First-principles data

IrSbS (space group Pca2_1) by r2SCAN => computed band-gap energy 1.30 eV
BiTaO4 (space group Pnc2) by r2SCAN => computed band-gap energy 3.71 eV [measured: BiTaO4 (phase not stated): band gap = 2.7 eV]
LuInO3 (space group P6_3cm) by r2SCAN => computed band-gap energy 2.29 eV
BaCo3(P2O7)2 (space group P2_1/c) by r²SCAN+U => computed band-gap energy 3.63 eV